Simulation summary

* pristine tungsten (110) substrate, surface W atom (bonded to 10 W, and to 2 C of the adsorbate; 0.1 Å above the adsorbate-free surface's top heavy atom) beside intact adsorbed C2H4, θ = 0.88 nm⁻²: r²SCAN on r²SCAN+rVV10 geometries Bader charge of W (ground state) 0.32 e, Bader charge of W (with the core hole, counting its charge) -0.27 e